According to HSE06, the Mn–In complex (Mn_{Ga}–In_{Ga}) in wurtzite gallium(III) nitride (charge +1, spin 3/2, about C1 symmetry, nucleus: Ga with 4 N at 1.92 to 1.95 Å, 3.26 Å from the atom with the most spin) (remark: the isotropic part lacks core polarization) has a principal ⁶⁹Ga hyperfine value (smallest in size) of 23.9 MHz, a principal ⁶⁹Ga hyperfine value (middle in size) of 24.4 MHz and a principal ⁶⁹Ga hyperfine value (largest in size) of 30.0 MHz.

At the HSE06 level, technetium replacing gallium in monoclinic gallium oxide (charge +1, spin 3/2, on the Ga site with 6 O at a mean 2.00 Å, about Cs symmetry, nucleus: Ga with 4 O at 1.82 to 1.89 Å, 3.36 Å from the atom with the most spin) (remark: the isotropic part lacks core polarization) shows a principal ⁶⁹Ga hyperfine value (smallest in size) of 11.3 MHz, a principal ⁶⁹Ga hyperfine value (middle in size) of 11.3 MHz and a principal ⁶⁹Ga hyperfine value (largest in size) of 14.5 MHz.